Calculated properties

Within RPBE//rev-vdW-DF2, the elementary step CH3C(CH2)CH3* + * → CH3C(CH2)CH2* + H* on Mo(321) is found to have a forward barrier Ea,fwd, referenced to the adsorbed reactant of 0.45 eV and a saddle-point energy with respect to the gaseous reactant of -0.34 eV.
Within HISS, N_O in low-density a-InGaZnO4 (5.53 g/cm³) (at an O site originally bonded to Zn at 1.96 Å, In at 2.05 Å, In at 2.07 Å) (remark: a learned potential made the glass; not checked against measurements, and a related check on crystals missed; a single hole may be bound too weakly; one site in one model; includes a lasting rearrangement of the glass) is found to have a (1+/0) thermodynamic transition level below the conduction band edge of 2.10 eV and a (1+/0) thermodynamic transition level above the valence band edge of 1.19 eV.
the reaction AlClF2* → AlClF* + F* on Al/Ni-terminated NiAl(110) was studied in r²SCAN+rVV10//rev-vdW-DF2 (remark: this method puts whole depositions too far uphill), where its reaction energy E_rxn, non-interacting separate adsorbates equals 0.78 eV.
Within ωB97M-V/SMD//B3LYP-D4, the intermediate in the aqueous cleavage of the Si-Si bond of Si(SiH3)F2-SiH3 (a cluster model of silicon) by HF with H3O⁺ (3 further explicit waters, etchant at 1 mol/L, its parts already together, associative path; at this point: adduct) is found to have a WBI of the Si–Si bond to the leaving group of 0.93, an IAO charge on the central Si atom of 1.16 e and a leaving-silicon IAO charge of 0.32 e.
An O atom (bonded to 1 In, 1 Ga and 1 Zn at 1.88 to 2.06 Å) in a-In–Ga–Zn–O with cation ratio In:Ga:Zn = 1:1:2 (defect-free, quenched sample 5) was studied in r²SCAN with semicore states (remark: such values missed their lab check; a learned potential made the glass), where its NQCC C_Q for ¹⁷O equals 5.40 MHz.
Within ωB97M-V/SMD//B3LYP-D4 with no outer waters, MoOF5²⁻ (aq) (octahedral, doublet) is found to have a HOMO energy of -8.251 eV, a LUMO energy level (E_LUMO, potentially a diffuse state) of 0.686 eV, a continuum solvation energy of -841.5 kJ/mol and a dipole moment in the center-of-mass frame of 2.10 D.
Within rev-vdW-DF2, the reaction Rh(acac)3* → Rh(CH3C(O)CHC(CH2)O)(acac)2* + H* on Rh(111) precovered with 7.6 H per nm² (1.57 nm² cell, acac: acetylacetonate) (remark: this method missed its lab check on clean surfaces' barriers; any barrier to entering the layer is left out) is found to have a saddle-point energy with respect to the gaseous reactant of -1.64 eV.
Within DFT-LDA, monoclinic HfO2 (P21/c) alloyed with Al and Ta at 6.25% and 6.25% of the metal sites, respectively (clamped to the polar phase's (001) plane at -2% biaxial strain, in its own lowest orientation, one quasi-random Hf28Al2Ta2O64 cell) (remark: not checked against measurements) is found to have a smallest pseudocubic lattice constant of 4.842 Å, a second-longest pseudocubic lattice parameter of 5.075 Å and a long-axis lattice parameter of the pseudocubic cell of 5.269 Å.
the reaction 55 TiAl(s) + Ti(N(CH3)2)3Cp(g) → 55/2 TiAl2(s) + 3 Ti2N(s) + 23/2 TiH2(s) + 11 TiC(s) was studied in r²SCAN+rVV10//rev-vdW-DF2 (remark: this method missed its lab check, putting depositions too far uphill), where its reaction energy (electronic) equals -40.41 eV, its Gibbs free energy change at 200 °C for gaseous reactants and products each at 1 bar equals -38.88 eV, its Gibbs free energy change at 300 °C for gaseous reactants and products each at 1 bar equals -38.15 eV and its Gibbs free energy change at 400 °C for gaseous reactants and products each at 1 bar equals -37.46 eV.
Within HSE06 on r²SCAN+rVV10 geometries, a Pca2_1 ZrO2 (001) slab in vacuum (3 cation layers) (polar axis c, with 1 × (OH⁻ added on the positive face and H⁺ added on the negative face) per 27 Å² cell) (remark: not checked against measurements; sensitive to the arrangement of H; the k-mesh can miss a band edge) is found to have an ionisation potential at the positive polar surface of 6.91 eV, an ionisation energy at the polarisation's negative face of 7.18 eV, an electron affinity (positive polarization face) of 2.26 eV, a depth of the conduction band minimum below the vacuum level of the negative polar face of 2.53 eV and a calculated band gap (counting any surface states) of 4.66 eV.
An In atom (bonded to 6 O; 3.66 Å from the defect) at an O vacancy (charge 0; the missing O was bonded to 1 Ga and 3 Zn; nearest metals Zn at 1.5 Å, Zn at 1.6 Å, Zn at 1.6 Å, Ga at 2.7 Å and In at 3.5 Å) in a-In–Ga–Zn–O with cation ratio In:Ga:Zn = 1:2:1 was studied in LAK on r²SCAN geometries (remark: such values missed their lab check, which had only other elements; a learned potential made the glass), where its ¹¹⁵In C_Q equals -202 MHz.
germanium (100) surface, initially bare with p(2×2) buckled dimers, with 12.5 × 10¹⁴ Cl atoms/cm² adsorbed (1.28 nm² cell) was studied in HSE06//r²SCAN+rVV10 (remark: a rebuilt layer, which a real surface needn't reach; r2SCAN+rVV10 missed its lab check on level shifts), where its shift of the vacuum level from the unmodified surface, relative to the potential deep in the slab equals 1.69 eV.
Within CCSD(T)//ωB97X-D3(BJ), the gas-phase dissociative electron attachment e⁻ + La(SH)2 → La(SH)⁻ + SH (remark: not checked against measurements) is found to have a thermochemical threshold at 0 K of 2.72 eV.
Within DFT-LDA, α-PbO2-structured TiO2 with 2 Ce replacing Ti for every 8 formula units (one quasi-random cell, stress-free) (remark: the same calculation in r2SCAN+rVV10 missed its lab check; the rutile cell is partly reconstructed; the α-PbO2-type cell is partly reconstructed; these methods wrongly put other TiO2 phases below rutile; the α-PbO2-type cell's phonons weren't tested) is found to have a ΔE_tot w.r.t. the rutile-type phase of -113.4 meV per formula unit.
Within HSE06 hybrid DFT, a Cr-on-Si substitution (CrSi) in β-Si3N4 (charge -2, spin 2, about Cs symmetry, nucleus: N with 2 Si at 1.64 Å and 1 Cr at 2.00 Å, 2.0 Å from the atom with the most spin, mean of 2 alike) is found to have a ¹⁴N HFC principal value Aii (lowest in magnitude) of -0.78 MHz, a ¹⁴N A-tensor eigenvalue of intermediate magnitude of -1.23 MHz, a largest-magnitude principal component of the nitrogen-14 hyperfine interaction of -1.79 MHz and a core spin-polarisation contribution to the ¹⁴N Fermi contact term of -0.09 MHz.
the gas-phase ion-pair formation e⁻ + GaH(AsH3) → GaH⁻ + AsH3⁺ + e⁻ was studied in r²SCAN-D4//ωB97X-D3(BJ) (remark: not checked against measurements), where its thermochemical threshold at 0 K equals 9.66 eV.
P1 Rh1 Ta1 (Pnma) (r2SCAN structure, axes b < a < c) was studied in r²SCAN + Boltzmann transport with a constant mean free path (remark: not checked against measurements), where its three-axis average of the transverse orbital MR at a field-mean free path product of 100 T nm equals 2.2 %, its three-axis average of the transverse orbital MR at a field-mean free path product of 1000 T nm equals 57 %, its longitudinal orbital MR ratio [ρ(B) − ρ(0)]/ρ(0) at Bℓ = 100 T nm, three-axis mean equals 1.7 % and its longitudinal orbital MR ratio [ρ(B) − ρ(0)]/ρ(0) at Bℓ = 1000 T nm, three-axis mean equals 37 %.
Within r²SCAN with semicore states, an O atom (bonded to 3 In and 1 Ga at 2.00 to 2.20 Å) in amorphous In-Ga-Zn oxide (In:Ga:Zn = 3:2:1) (defect-free, quenched sample 2) (remark: such values missed their lab check; a learned potential made the glass) is found to have a NQCC C_Q for ¹⁷O of 2.00 MHz.
Within GGA-PBEsol, the P21/c monoclinic phase of HfO2 with Ca dopants at 3.12% of cation sites and charge-neutralizing O vacancies at 1.56% of sites (clamped to the polar phase's (111) plane at -2% biaxial strain, in its own lowest orientation, one quasi-random Hf31CaO63 cell) (remark: not checked against measurements; the monoclinic phase is strongly distorted) is found to have a ΔE vs. polar Pca21 film of 7.6 meV per formula unit.
a layer of adsorbed methylcyclopentadienyl on Ir(111) (1.61 nm² cell) was studied in r²SCAN+rVV10//rev-vdW-DF2 (remark: not checked against measurements), where its average formation energy per adsorbed species at 0.6 per square nanometre, relative to CH4 and H2 in the gas phase equals 4.49 eV, its average formation energy per adsorbed species at 1.2 per square nanometre, relative to CH4 and H2 in the gas phase equals 4.60 eV, its average formation energy per adsorbed species at 1.9 per square nanometre, relative to CH4 and H2 in the gas phase equals 4.70 eV, its average formation energy per adsorbed species at 2.5 per square nanometre, relative to CH4 and H2 in the gas phase equals 4.79 eV and its average formation energy per adsorbed species at 3.1 per square nanometre, relative to CH4 and H2 in the gas phase equals 5.44 eV.
polar orthorhombic (Pca21) Hf0.5Zr0.5O2 with Sc on 6.25% of the cation sites and compensating vacancies on 1.56% of the O sites ((111) film at +3% biaxial strain, one quasi-random Hf15Zr15Sc2O63 cell, lowest unconstrained path found for polarization reversal in 32 formula units) was studied in HSE06 on r²SCAN+rVV10 geometries (remark: not checked against measurements), where its ferroelectric switching barrier equals 16.2 meV per formula unit.
Within PBEsol Born charges, the cell's unreacted Si-H bonds (8, held in place) around the step SiH2Cl* → SiH* + HCl(g) (at two bonded surface atoms (Ge-SiH2Cl and Ge-H)) on Si(110) covered with hydrogen except at the reacting site (1.3 nm² cell) (remark: not checked against measurements; the product may have lower forms; rough, from few k-points) is found to have a total IR absorption intensity of these bonds' stretches in the step's product state (E-field along the surface normal) of 39 km/mol.
V_O at the I2 basal-plane stacking fault on (0001) in O1 Zn1 (P63mc) (charge 0) was studied in r2SCAN meta-GGA (remark: not checked against measurements), where its segregation energy at the site closest to the fault plane (negative = bound) equals -0.013 eV and its E_seg at the most stable site near the fault, negative for binding equals -0.015 eV.
Within r2SCAN meta-GGA, a C-on-O substitution (CO) in rock salt MgO (charge -2, atom: Mg with 1 C at 2.05 Å and 5 O at 2.16 to 2.19 Å, 2.1 Å from the defect) is found to have a ground-state Bader charge of Mg of 1.63 e and a Bader charge difference Δq of Mg (defective minus pristine crystal) of -0.04 e.
Within RPBE on rescaled r²SCAN geometries, a suspended 1.01 nm diameter [110]-oriented nanowire of Co1 Si2 (Fm-3m) (24 atoms per repeat, as Co8Si16) (remark: this method missed its lab check on elements' work functions; run without spin, though it may be magnetic) is found to have a Φ of 4.60 eV.
Within PBE0-D3(BJ)//ωB97X-D3(BJ), the gas-phase dissociative ionization e⁻ + Ta(SiH3)Cl4 → Ta(SiH3)Cl3 + Cl⁺ + 2 e⁻ (remark: not checked against measurements) is found to have a thermochemical threshold at 0 K of 16.85 eV.
Within ωB97M-V/SMD//B3LYP-D4, the aqueous cleavage of the Si-N bond of Si(OSiH3)(NH2)2-NHSiH3 (a cluster model of silicon oxynitride) by HF (3 further explicit waters, etchant at 1 mol/L, associative path) (remark: this method missed its lab check; in ωB97M-V/SMD it lies below a neighboring minimum, so is no barrier from that side) is found to have a free energy of the H-transfer transition state TS3 relative to the isolated reactants at 25 °C of -25.9 kJ/mol.
the gas-phase dissociative electron attachment e⁻ + InMe2(CH2SiMe3) → InMe2⁻ + CH2SiMe3 was studied in PBE0-D3(BJ)//ωB97X-D3(BJ) (remark: not checked against measurements), where its thermochemical threshold at 0 K equals 1.51 eV.
The reaction CoCp2 → C10H9Co* + H* (by C-H scission; CoCp2 = bis(cyclopentadienyl)cobalt) at a full inhibitor layer of aniline (bound by aniline → C6H6N* + ½ H2; 2.0 per nm²), less one molecule per cell, on Co(0001) (clean surface) (1.47 nm² cell, gas at 10 Pa) was studied in transition-state theory on r²SCAN+rVV10 (remark: not checked against measurements; an unconfirmed saddle; assumes that the H is carried off; its electronic state is in doubt; with estimated vibrations), where its log10 of the net rate per site in s⁻¹ at 150 °C, ignoring competing reactions equals 4.3, its log10 of the net rate per site in s⁻¹ at 250 °C, ignoring competing reactions equals 4.2 and its log10 of the net rate per site in s⁻¹ at 350 °C, ignoring competing reactions equals 3.9.
Within r²SCAN+rVV10, an N atom (in a molecule with no bond to the surface; bonded to 2 C; accepting an H bond from O) of intact adsorbed imidazole on amorphous SiO2 with 4.1 OH per nm² (coverage 0.69 per nm²) (remark: one small patch, and a learned potential made the glass; the surface is metastable, as it has a lower form) is found to have a N-C bond length (min) of 1.32 Å, a longest N–C bond length of 1.38 Å, a H···A distance as acceptor A in O–H···A of 1.60 Å and a height above the topmost non-hydrogen atom of the adsorbate-free surface of -0.4 Å.
Within HISS + one-dimensional multiphonon theory with HSE06 coupling, Ir at an interstitial site (Ir(i)) in sapphire (Al2O3) (net spin 0 μB at charge +3 and 1 μB at charge +2, in a metastable form at charge +3) (remark: the same atoms are lower as another defect; the carrier changes its orbital on the way; from an extrapolated curve; other routes probably dominate; such values missed their lab check badly, and real capture can be far faster) is found to have a direct non-radiative multiphonon capture cross-section for electrons at room temperature, defect initially in charge state +3 of 9.6e-19 cm².
the EI fragmentation BrCl + e⁻ → Cl⁺ + Br + 2e⁻ in the gas phase was studied in ωB97M-V//ωB97X-D3(BJ) (remark: not checked against measurements), where its thermochemical threshold at 0 K equals 15.14 eV.